According to TM, monoclinic Sn6CSe2 (space group C2/m) has a DOS near E_F (about ±0.2 eV) of 0.357 states/eV per atom.

At the HSEsol+SOC level, tetragonal Zr-Au compound ZrAu4 (space group I4/m) (+1% biaxial strain in the (001) plane) shows a DOS near E_F (about ±0.2 eV) of 0.212 states/eV per atom, a strain-induced change in total energy of 1.093 meV per atom and a direction-averaged in-plane stress σ_ip (positive for tension) of 0.798 GPa.

At the DFT-PBEsol level, tetragonal Sr2Pd4ZnGe3 (strontium palladium zinc germanide) (space group P-4m2) (on the lattice of Sr2Pd4ZnSi3) shows a DOS near E_F (about ±0.2 eV) of 0.494 states/eV per atom.

According to DFT-r2SCAN, rhombohedral Cd3Sn2S2Se3 (space group R3m) (on the lattice of Sn2Ge3S2Se3) has a DOS near E_F (about ±0.2 eV) of 0.060 states/eV per atom.